First-principles data

With r2SCAN, we obtain for tetragonal Ni15PtAl4 in #123 an E_form of -0.34 eV atom⁻¹.
Calculations on monoclinic LaNiTeO6 in #5 with r²SCAN+U shifted to the HSE06 gap yield a RI at 589 nm (27° from the c axis) of 1.99, a principal refractive index at 589 nm (29° from a) of 2.20 and a refractive index for 589 nm light polarised parallel to the b-axis of 2.31.